Simulation summary

RPBE on r2SCAN+rVV10 geometries predicts that one Ru atom on suspended monolayer 1H-MoS2 where the two S atoms of one column are both exchanged for O (remark: the same calculation in r2SCAN+rVV10 missed its lab check; a site away from the opening is lower) has a −ΔE_ads at the most stable site, relative to the free atom of 1.81 eV and a lowest-energy-site energy with respect to an adatom on the pristine monolayer of 0.45 eV.
HSE06+rVV10 on r2SCAN+rVV10 geometries predicts that one Ga atom on free-standing monolayer 1T-SnS2 with one S vacancy in the upper face (remark: the same calculation in r2SCAN+rVV10 missed its lab check) has a −ΔE_ads at the most stable site, relative to the free atom of 3.14 eV, a ΔETS for atom permeation, referenced to the gas-phase atom of -1.56 eV, a lowest-energy-site energy with respect to an adatom on the pristine monolayer of -0.93 eV and a relative energy of the pass-through transition state (zero: adatom on pristine sheet) of 0.65 eV.